Calculated properties

| Crystal | System | Method | Remark | Infrared intensity (per cell, field normal to the surface) [km/mol] |
|---|---|---|---|---|
| amorphous InGaZnO4 with 6.9 OH per nm² | band of the W-O stretch of OH bonded to Ga and W (mixed with the bend of OH bonded to Ga and In; one mode per cell) at the reacting site before the step O-H* + O-WF5* → (O)2WF4* + HF (earlier: WF6 binds at O-H and loses F as HF), 1.2 nm² cell | PBEsol | not checked against measurements; one small patch, and a learned potential made the glass | 7.2 |
| hydroxylated α-cristobalite SiO$_2$(101) (single silanols, 4.9 OH/nm²) | band of the O-H stretch of weakly hydrogen-bonded OH bonded to Si (the lower in wavenumber of 2 such; 2 modes per cell) at the reacting site before the step O-H* + SiMe3(NEt2) → O-SiMe2(NEt2)* + CH4, simulation cell of 1.6 nm² | r²SCAN+rVV10 | not checked against measurements | 35 |